Calculated properties

We ran PBEsol on HSE06 geometries on a pair made of a substitutional N impurity at the O site and a substitutional Ta impurity at the Hf site in monoclinic hafnium dioxide [P2$_{1}$/c, No. 14] (charge +1, spin 1/2, on the O site with 3 Hf at a mean 2.08 Å, about C1 symmetry, nucleus: O with 3 Hf at 2.05 to 2.13 Å, 2.79 Å from the atom with the most spin) (remark: this charge is never the stable one; the sign means little, as η is near 1) and found that its oxygen-17 quadrupole coupling constant (QCC) is 0.67 MHz.
We ran r2SCAN on HSE06 geometries on a substitutional Co impurity at the Al site in sapphire (aluminium oxide) (charge +1, spin 1/2, about C3 symmetry, nucleus: O with 4 Al at 1.84 to 1.98 Å, 3.52 Å from the atom with the most spin, mean of 3 alike) and found that its oxygen-17 quadrupole coupling constant (QCC) is 2.26 MHz and its Voronoi spin population of the atom is 0.004 electrons.